DFT results

We ran TASK on V_N near the Si3N4/GaN interface on the polar faces of GaN (depth 0.8 Å in GaN, interface 2 = N-polar (000-1) GaN meeting Si3N4, 3 Ga + 1 Si nearest neighbours) (remark: one site in one model; a metastable level in HSE06; the same calculation in HSE06 missed its lab check) and found that its trap energy E_T − E_V for the +1/0 transition, with respect to the GaN valence band is 2.36 eV. When an O vacancy with 2 N in place of 2 O beside it near the interface of Al2SiO5 on GaN(0001) (0.8 Å into the amorphous Al2SiO5 from interface 1, the Ga face, (0001), of GaN against Al2SiO5) is calculated with HSE (remark: one site in one model; a metastable level; involves a charge at which two N have bonded as N2 or its anion; the defect moves or rebonds away from this site; includes a wider rearrangement of the stack; an unsure charge correction; this method missed its lab check), the trap energy E_T − E_V for the +3/+2 transition, with respect to the GaN valence band is 2.40 eV.